First-principles data

ScPt$_{2}$Si$_{3}$ (space group C2/m) | r²SCAN | states at the Fermi level: 0.39 per eV per atom
Ag$_{2}$Ga$_{7}$ (space group P$\bar{3}$1m) | r²SCAN | states at the Fermi level: 0.36 per eV per atom
YTi2Al20 (space group Fd-3m) | r²SCAN | states at the Fermi level: 0.29 per eV per atom
MgHfZn3 (space group Cmcm) | r²SCAN | states at the Fermi level: 0.47 per eV per atom
Mg$_{5}$Au$_{4}$Ge (space group P4/mmm) | r²SCAN | states at the Fermi level: 0.26 per eV per atom
Pd$_{6}$Zn$_{5}$Al (space group Immm) | r²SCAN | states at the Fermi level: 0.24 per eV per atom
Mg7Ag2 (space group P-3m1) | r²SCAN | states at the Fermi level: 0.29 per eV per atom
ordered LaCoSn$_{0.5}$Si$_{0.5}$ (space group P4mm) | r²SCAN | states at the Fermi level: 0.55 per eV per atom
ZrRhIrSn (space group F$\bar{4}$3m) | r²SCAN | states at the Fermi level: 0.32 per eV per atom
FeNi$_{3}$Pd$_{6}$ (space group P2$_{1}$/m) | r²SCAN | states at the Fermi level: 0.72 per eV per atom
Sc4SiC2Bi (space group P-6m2) | r²SCAN | states at the Fermi level: 0.30 per eV per atom
V5S8 (space group P-1) | r²SCAN | states at the Fermi level: 0.28 per eV per atom
BaAgAuIn (space group R3m) | r²SCAN | states at the Fermi level: 0.52 per eV per atom
MgZr3Ni8 (space group R3m) | r²SCAN | states at the Fermi level: 0.67 per eV per atom
Nb$_{2}$MoCr (space group Imma) | r²SCAN | states at the Fermi level: 0.72 per eV per atom
Mg5Pt6Zn (space group Cmmm) | r²SCAN | states at the Fermi level: 0.20 per eV per atom
HfNiCu (space group I4mm) | r²SCAN | states at the Fermi level: 0.37 per eV per atom
L21 InCu2Tb | r²SCAN | states at the Fermi level: 0.32 per eV per atom
BaIn$_{2}$Bi (space group P4/mmm) | r2SCAN+rVV10 | states at the Fermi level: 0.48 per eV per atom
Ti$_{4}$GeC$_{2}$Bi (space group P$\bar{6}$m2) | r²SCAN | states at the Fermi level: 0.55 per eV per atom
SrCa$_{2}$B$_{18}$ (space group P4/mmm) | r²SCAN | states at the Fermi level: 0.013 per eV per atom
Ca$_{2}$NiGa$_{3}$ (space group Cm) | r²SCAN | states at the Fermi level: 0.37 per eV per atom
MgPdAs (space group F$\bar{4}$3m) | r²SCAN | states at the Fermi level: 0.46 per eV per atom
Nb$_{12}$Zn$_{3}$Al (space group Pmmm) | r²SCAN | states at the Fermi level: 1.01 per eV per atom